Calculations on Ga16Co7Ti6 (I4/mmm) with r2SCAN yield a nearest-neighbour Co–Ga distance of 2.39 angstrom and a nearest-neighbour Ti–Ga distance of 2.60 angstrom.

With r2SCAN, we obtain for ZrScS2 (R3m) an ε2 at 3 eV excluding the intraband (Drude) term of 5.0 and an ε2 at 5 eV excluding the intraband (Drude) term of 5.2.

With GW (G0W0 from r²SCAN), we obtain for TiZr3Pb4O12 (Pm) a theoretical VBM–CBM gap of 4.27 eV.

With r2SCAN, we obtain for AuCu4Ge (Imma) a formation enthalpy of 0.04 eV atom⁻¹.

With r2SCAN, we obtain for RhNiHf2 (P21/m) a nearest-neighbour Hf–Ni distance of 2.64 angstrom and a nearest-neighbour Hf–Rh distance of 2.69 angstrom.

Calculations on La3ZrP5 (P63/mcm) with r2SCAN yield an ωp of 3.30 eV, a Fermi velocity vF (rms) of 6.23 ×10⁵ m/s, a λ × ρ0 of 31.9 ×10⁻¹⁶ Ω m², a smallest intraband plasma frequency of 1.86 eV, a largest principal plasma frequency of 5.07 eV and a best-axis ρλ of 16.1 ×10⁻¹⁶ Ω m².

Calculations on MnZr3B7 (Cmcm) with r2SCAN yield a maximum ρλ over the transport axes of 26.6 ×10⁻¹⁶ Ω m² and a transport spin polarization Pt of 7 %.

With r²SCAN+U, we obtain for PaCoAgO4 (Imma) a hole effective mass along the c axis of 3.0 m_e, an effective mass of holes in the b direction of 8.6 m_e and a hole effective mass along [100] of 9.0 m_e.